Computed values

Cs2F6NaZn (#225), under 8 GPa by OFR2 → V/N 14.2 Å^3/atom
LaScAl2 (P4/mmm) by hybrid DFT (HSE06) (remark: without LO-TO splitting) → maximum zone-center phonon frequency (no LO-TO splitting) 252 cm-1
SnTaTi2 (#63) by optB88-vdW → average DOS within approximately ±0.2 eV of the Fermi level 0.901 states/eV per atom
rock-salt cadmium monosulfide (#225), +1.5% [001] uniaxial strain by hybrid DFT (HSE06) → theoretical bandgap 1.15 eV [lab value: unstrained CdS (phase not stated): band gap = 2.4 eV (direct, bulk)]
Sr4SbBr5 (C2/m) by DFT (r2SCAN) → mean clamped-ion dielectric constant 3.578, long-wavelength index of refraction (isotropic average) 1.892
RuTi2Zn (#123), +1% [001] uniaxial strain by DFT (r2SCAN) → V/N 14.9 Å^3/atom
YSc2Pd3 (P4/mmm) by PET-OMat-S (machine-learned potential) → frequency of the lowest Γ-point optical mode (negative values denote imaginary frequencies) 62.26 cm-1
AgSr4 (#221) by DFT (PBEsol) → ρ(300 K) 17.5 micro-ohm cm
Pb2SeTe (#25), uniaxial strain ∥ [010]: +2.4%, transverse dimensions constant by DFT (PBEsol) (remark: without LO-TO splitting) → maximum zone-center phonon frequency (no LO-TO splitting) 83 cm-1
Au2HgGeS2Te2 (C2), on the lattice of Ag2HgGeS2Te2 by MACE-MPA-0 (machine-learned potential) (remark: without LO-TO splitting) → maximum zone-center phonon frequency (no LO-TO splitting) 282 cm-1
AlTi4 (#87) by r²SCAN+D3(BJ) → average DOS within approximately ±0.2 eV of the Fermi level 1.202 states/eV per atom
Nb2MoRu (P4/mmm) by RPA@r²SCAN → heat of formation -0.28 eV per atom